DFT results

1. CoSi2 (Fm-3m), fluorite-type structure, in compression along [100], other stresses relaxed: r²SCAN transverse strain perpendicular to the loading direction and to [010] at 12% compressive strain 4.7 %
2. SiO2 (amorphous, dried, strained and exposed Si, free OH: 1.4/nm²), S atom (bonded to 2 H, and to Si of the surface) of intact adsorbed H2S, surface coverage 0.69 nm⁻²: r²SCAN+rVV10 (remark: one small patch, and a learned potential made the glass; the surface is metastable, as it has a lower form) d_S-H 1.34 Å, interatomic distance of the S-Si bond (adsorbate to substrate) 2.41 Å, vertical distance above the highest heavy atom of the adsorbate-free surface 0.7 Å
3. the first intermediate in the aqueous cleavage of the Si-O bond of Si(OSiH3)F2-OSiH3 (a cluster model of SiO2) by water (helped by H3PO4), 3 further explicit waters, etchant at 1 mol/L, associative path; at this point: adduct: ωB97M-V/SMD//B3LYP-D4 Si–O(leaving group) Wiberg bond index 0.68, IAO net charge q(Si) of the central atom 1.97 e, IAO charge q(O) of the leaving atom -1.00 e
4. stepped Si(001)-(2×1) with rebonded SB steps, H-terminated except at the reaction site, reaction SiHCl3(g) → SiCl3* + H* (dissociative adsorption) at two neighbouring rebonded atoms at a step's foot (bare Si and bare Si), lateral cell area of 4.73 nm²: r²SCAN+rVV10 transition-state interatomic distance of the Si–Si bond made in the reaction 3.07 Å, d(H–Si) at the TS (bond formed) 2.23 Å, R(Si-H) in the transition-state geometry, bond broken 1.51 Å, lower bound on the TS imaginary frequency 150 cm^-1